the aqueous cleavage of the Si-O bond of Si(OSi(OH)3)2(OH)-OSi(OH)3 (a cluster model of SiO2) by acid hydrolysis with H3O⁺, 3 further explicit waters, etchant at 1 mol/L, associative path by PBE0-D3(BJ)/SMD//B3LYP-D4 (remark: this method missed its lab check; probably too high, as the hydronium must stay beside the bond) => Gibbs energy barrier at 25 °C (largest rise from the reactants or any minimum reached first) 96.8 kJ/mol, log10 of the Eyring rate per bond in s⁻¹ (25 °C, 1 mol/L of etchant) -4.2
HF attack on a Ga(OH)F(H2O)-OGa(OH)2(H2O) cluster representing Ga2O3 with Ga–O bond rupture in aqueous medium, 3 added explicit waters, c(etchant) = 1 mol/L, via initial addition of the new group to the metal by r2SCAN-D4/SMD//B3LYP-D4 (remark: this method missed its lab check; the metal has fewer neighbors than in many solids, so may react far more easily than its film; the metal may hold too few waters; ωB97M-V's barriers on metals are below measured ones; forms with a further bridge, which can be much lower, were left out) => Gibbs energy barrier at 25 °C (largest rise from the reactants or any minimum reached first) 35.8 kJ/mol, log10 of the Eyring rate per bond in s⁻¹ (25 °C, 1 mol/L of etchant) 6.5
splitting of the silicon–hydrogen bond of Si(GeH3)(OH)2–H (a cluster mimicking SiGe) by the OH⁻ anion in water, extra explicit waters: 3, etchant: 1 M, mechanism: associative by DLPNO-CCSD(T)/CBS//B3LYP-D4 plus ωB97M-V/SMD solvation (remark: this method missed its lab check) => Gibbs energy barrier at 25 °C (largest rise from the reactants or any minimum reached first) 55.0 kJ/mol, log10 of the Eyring rate per bond in s⁻¹ (25 °C, 1 mol/L of etchant) 3.2
Ge–Si bond cleavage in Ge(OH)2F-SiH3 (a cluster model of SiGe) by HF2⁻ in aqueous solution, 3 extra explicit H2O, [etchant] = 1 M, associative alternative to the lowest pathway found by PBE0-D3(BJ)/SMD//B3LYP-D4 (remark: this method missed its lab check; ωB97M-V's barriers for Ge and SiGe are far above those from measured etch rates) => Gibbs energy barrier at 25 °C (largest rise from the reactants or any minimum reached first) 160.1 kJ/mol
aqueous Ge–Si oxidation reaction between Br2 and the Ge(SiH3)(OH)2–SiH3 molecular cluster model of SiGe, concerted oxidation with 3 additional explicit waters, etchant concentration 1 mol L⁻¹ by r2SCAN-D4/SMD//B3LYP-D4 (remark: this method missed its lab check; ωB97M-V's barriers for Ge and SiGe are far above those from measured etch rates) => Gibbs energy barrier at 25 °C (largest rise from the reactants or any minimum reached first) 47.1 kJ/mol, log10 of the Eyring rate per bond in s⁻¹ (25 °C, 1 mol/L of etchant) 4.5
the aqueous cleavage of the Si-N bond of Si(NH2)2F-NHSiH3 (a cluster model of silicon nitride) by water (helped by NH4⁺), 3 further explicit waters, etchant at 1 mol/L, associative path by r2SCAN-D4/SMD//B3LYP-D4 (remark: this method missed its lab check; ωB97M-V's Si-N barriers are far below those from measured etch rates) => Gibbs energy barrier at 25 °C (largest rise from the reactants or any minimum reached first) 39.5 kJ/mol, log10 of the Eyring rate per bond in s⁻¹ (25 °C, 1 mol/L of etchant) 5.9
aqueous cleavage of the Si-O bond of Si(OH)-O at a corner of the cage Si4O6, whose other corners bear H (a cluster model of SiO2) by acid hydrolysis with H3O⁺, extra explicit waters: 3, etchant: 1 M, mechanism: associative by PBE0-D3(BJ)/SMD//B3LYP-D4 (remark: this method missed its lab check; probably too high, as the hydronium must stay beside the bond) => Gibbs energy barrier at 25 °C (largest rise from the reactants or any minimum reached first) 68.6 kJ/mol, log10 of the Eyring rate per bond in s⁻¹ (25 °C, 1 mol/L of etchant) 0.8
Ta–O bond-breaking reaction with two HF in aqueous etching of Ta2O5, modeled by the TaO(OH)2-OTaO(OH)2 cluster, via initial addition of the incoming ligand to the metal, 1 M etchant as a preformed complex, 3 added explicit waters by r2SCAN-D4/SMD//B3LYP-D4 (remark: this method missed its lab check; the metal has fewer neighbors than in many solids, so may react far more easily than its film; the metal may hold too few waters; ωB97M-V's barriers on metals are below measured ones; forms with a further bridge, which can be much lower, were left out) => Gibbs energy barrier at 25 °C (largest rise from the reactants or any minimum reached first) 68.3 kJ/mol, log10 of the Eyring rate per bond in s⁻¹ (25 °C, 1 mol/L of preassociated etchant) 0.8
Si-Si bond cleavage in SiH(OH)2-SiH3 (a cluster model of silicon) by F⁻ in aqueous solution, 3 extra explicit H2O, [etchant] = 1 M, associative alternative to the lowest pathway found by DLPNO-CCSD(T)/CBS//B3LYP-D4 plus ωB97M-V/SMD solvation (remark: this method missed its lab check) => Gibbs energy barrier at 25 °C (largest rise from the reactants or any minimum reached first) 50.0 kJ/mol
aqueous cleavage of the Si-H bond of SiH(SiH3)2-H (a cluster model of silicon) by HF with H3O⁺, reactants plus 3 explicit H2O, preformed etchant complex conc. 1 M, direct non-adduct route by ωB97M-V/C-PCM//B3LYP-D4 (remark: this method missed its lab check) => Gibbs energy barrier at 25 °C (largest rise from the reactants or any minimum reached first) 112.0 kJ/mol, log10 of the Eyring rate per bond in s⁻¹ (25 °C, 1 mol/L of preassociated etchant) -6.8
aqueous cleavage of the Ge-F bond of [GeF5-F]²⁻ by water (helped by HF), with 3 extra water molecules treated explicitly, 1 mol L⁻¹ etchant, via a dissociative pathway by PBE0-D3(BJ)/SMD//B3LYP-D4 (remark: this method missed its lab check; continuum solvation is poor at so high a charge) => Gibbs energy barrier at 25 °C (largest rise from the reactants or any minimum reached first) 79.0 kJ/mol, log10 of the Eyring rate per bond in s⁻¹ (25 °C, 1 mol/L of etchant) -1.0
Al-O bond breaking by HF(aq) plus H3O⁺(aq) in Al2O3 modeled as an AlF2(H2O)-OAl(OH)2(H2O) cluster, via initial addition of the incoming ligand to the metal, 1 M etchant as a preformed complex, 3 added explicit waters by PBE0-D3(BJ)/SMD//B3LYP-D4 (remark: this method missed its lab check; the metal has fewer neighbors than in many solids, so may react far more easily than its film; the metal may hold too few waters; ωB97M-V's barriers on metals are below measured ones; forms with a further bridge, which can be much lower, were left out) => Gibbs energy barrier at 25 °C (largest rise from the reactants or any minimum reached first) 38.2 kJ/mol, log10 of the Eyring rate per bond in s⁻¹ (25 °C, 1 mol/L of preassociated etchant) 6.1
the aqueous cleavage of the Si-Si bond of Si(OH)3-SiH3 (a cluster model of silicon) by HF with HCl, 3 further explicit waters, etchant at 1 mol/L, its parts already together, associative path by ωB97M-V/SMD//B3LYP-D4 (remark: this method missed its lab check) => Gibbs energy barrier at 25 °C (largest rise from the reactants or any minimum reached first) 89.3 kJ/mol, log10 of the Eyring rate per bond in s⁻¹ (25 °C, 1 mol/L of preassociated etchant) -2.9
aqueous cleavage of the Sn-O bond of Sn(CH3)(OH)2-OSn(OH)2CH3 (a cluster model of a tin-oxo resist) by Cl⁻, 3 added explicit waters, c(etchant) = 1 mol/L, via initial addition of the new group to the metal by r2SCAN-D4/SMD//B3LYP-D4 (remark: this method missed its lab check; the metal has fewer neighbors than in many solids, so may react far more easily than its film; the metal may hold too few waters; ωB97M-V's barriers on metals are below measured ones; forms with a further bridge, which can be much lower, were left out) => Gibbs energy barrier at 25 °C (largest rise from the reactants or any minimum reached first) 33.0 kJ/mol, log10 of the Eyring rate per bond in s⁻¹ (25 °C, 1 mol/L of etchant) 7.0
the aqueous cleavage of the Si-O bond of SiH(OSiH3)2-OSiH3 (a cluster model of hydrogen silsesquioxane) by HF, 3 further explicit waters, etchant at 1 mol/L, associative path by PBE0-D3(BJ)/SMD//B3LYP-D4 (remark: this method missed its lab check) => Gibbs energy barrier at 25 °C (largest rise from the reactants or any minimum reached first) 63.5 kJ/mol, log10 of the Eyring rate per bond in s⁻¹ (25 °C, 1 mol/L of etchant) 1.7
the aqueous cleavage of the Si-Si bond of Si(AsH2)(SiH3)(OH)-SiH3 (a cluster model of silicon with arsenic) by water, 3 further explicit waters, in pure water, direct path with no adduct by PBE0-D3(BJ)/SMD//B3LYP-D4 (remark: this method missed its lab check) => Gibbs energy barrier at 25 °C (largest rise from the reactants or any minimum reached first) 107.6 kJ/mol, log10 of the Eyring rate per bond in s⁻¹ (25 °C, in pure water) -6.1
the aqueous cleavage of the Si-H bond of Si(OH)F2-H by water, 3 further explicit waters, in pure water, an alternative to the lowest path found, associative path by ωB97M-V/C-PCM//B3LYP-D4 (remark: this method missed its lab check) => Gibbs energy barrier at 25 °C (largest rise from the reactants or any minimum reached first) 87.2 kJ/mol
aqueous cleavage of the Si-O bond of Si(C2H5)(OH)2-OSiH3 (a cluster model of a low-k film or a silane's monolayer) by H3PO4, 3 extra explicit H2O, [etchant] = 1 M, associative alternative to the lowest pathway found by r2SCAN-D4/SMD//B3LYP-D4 (remark: this method missed its lab check) => Gibbs energy barrier at 25 °C (largest rise from the reactants or any minimum reached first) 74.5 kJ/mol
aqueous peracetic acid oxidation of the Si-Ge bond in a Si(OSiH3)2(GeH3)-GeH3 cluster representing SiGe with a native oxide layer, explicit solvation by 3 extra waters, 1 molar etchant, oxidation in more than one elementary step by LC-ωPBE-D3(BJ)/SMD//B3LYP-D4 (remark: this method missed its lab check; ωB97M-V's barriers for Ge and SiGe are far above those from measured etch rates) => Gibbs energy barrier at 25 °C (largest rise from the reactants or any minimum reached first) 94.4 kJ/mol, log10 of the Eyring rate per bond in s⁻¹ (25 °C, 1 mol/L of etchant) -3.8
acid attack by aqueous H3O⁺ that hydrolyzes the Si-N bond of the Si oxynitride model cluster Si(NHSiH3)(OSiH3)(OH)-NHSiH3, extra explicit waters: 3, etchant: 1 M, mechanism: associative by ωB97M-V/SMD//B3LYP-D4 (remark: this method missed its lab check; ωB97M-V's Si-N barriers are far below those from measured etch rates) => Gibbs energy barrier at 25 °C (largest rise from the reactants or any minimum reached first) 51.1 kJ/mol, log10 of the Eyring rate per bond in s⁻¹ (25 °C, 1 mol/L of etchant) 3.8, log10 of the second-order Eyring rate constant per bond in L mol⁻¹ s⁻¹ (25 °C, dilute limit) 3.8
aqueous cleavage of the B-O bond of B(OH)2-OPO(OH)2 (a cluster model of borophosphosilicate glass) by HF with H3O⁺, associative mechanism, 3 additional explicit waters, preformed etchant complex at 1 mol/L by ωB97M-V/C-PCM//B3LYP-D4 (remark: this method missed its lab check) => Gibbs energy barrier at 25 °C (largest rise from the reactants or any minimum reached first) 42.7 kJ/mol, log10 of the Eyring rate per bond in s⁻¹ (25 °C, 1 mol/L of preassociated etchant) 5.3
reaction Ge(GeH3)2(OH)-GeH3 + OH⁻ (Ge-Ge cleavage, aqueous, Ge cluster model), extra explicit waters: 3, etchant: 1 M, mechanism: associative by PBE0-D3(BJ)/SMD//B3LYP-D4 (remark: this method missed its lab check; ωB97M-V's barriers for Ge and SiGe are far above those from measured etch rates) => Gibbs energy barrier at 25 °C (largest rise from the reactants or any minimum reached first) 83.1 kJ/mol, log10 of the Eyring rate per bond in s⁻¹ (25 °C, 1 mol/L of etchant) -1.8
aqueous oxidation of the Si-As bond of Si(OH)3-AsH2 (a cluster model of arsenic-doped silicon) by peracetic acid, with 3 more explicit water molecules and 1 mol dm⁻³ etchant, oxidation in more than one step, not the most favourable route found by ωB97M-V/SMD//B3LYP-D4 (remark: this method missed its lab check) => Gibbs energy barrier at 25 °C (largest rise from the reactants or any minimum reached first) 88.1 kJ/mol
the aqueous cleavage of the Si-N bond of Si(OSi(OH)3)(OH)2-NHSiH3 (a cluster model of nitride with silica on it) by water (helped by H3PO4), 3 further explicit waters, etchant at 1 mol/L, an alternative to the lowest path found, associative path by r2SCAN-D4/SMD//B3LYP-D4 (remark: this method missed its lab check; ωB97M-V's Si-N barriers are far below those from measured etch rates) => Gibbs energy barrier at 25 °C (largest rise from the reactants or any minimum reached first) 30.7 kJ/mol